We ran rev-vdW-DF2 on the transition state for diffusion of O into the Ru(10-11) surface (the most weakly bound atom of an adsorbed layer of 10.6 O atoms/nm² (7 per cell), with the others left on the surface, between its most stable site on the surface and that up to 2.15 Å deep) and found that its largest displacement of a host atom (in the cell, from all its O atoms together) is 1.57 Å and its strain energy of the host lattice (in the cell, from all its O atoms together) is 3.52 eV. When atomic N on the Al-terminated γ-TiAl(110) surface (indices of the four-atom cell, 1.5 N atoms/nm², most stable site) is calculated with rev-vdW-DF2, the largest displacement of a host atom is 0.12 Å and the strain energy of the host lattice is 0.17 eV. When N adsorbed on Al-terminated Al$_{3}$Ti(110) (N coverage 5.7 atoms/nm² (4 per cell), most weakly bound adatom at its most stable site, the rest staying adsorbed) is calculated with rev-vdW-DF2, the largest displacement of a host atom (in the cell, from all its N atoms together) is 0.71 Å and the strain energy of the host lattice (in the cell, from all its N atoms together) is 2.79 eV. We ran rev-vdW-DF2 on the TS for inward diffusion of F into Si-terminated tetragonal MoSi$_{2}$(112) (the least strongly bound of 9.7 F/nm² adsorbed atoms (8 per cell), the others staying on the surface, on the path between its preferred site in the top 2.15 Å and its preferred site 2.15 to 4.3 Å below the surface) (remark: a whole plane shifted sideways, so it may depend on the slab's size) and found that its largest displacement of a host atom (in the cell, from all its F atoms together) is 1.31 Å and its strain energy of the host lattice (in the cell, from all its F atoms together) is 6.36 eV. We ran rev-vdW-DF2 on N/Nb(110) (nitrogen in the energetically favored site, area density 1.6 nm⁻²) and found that its largest displacement of a host atom is 0.37 Å and its strain energy of the host lattice is 0.59 eV.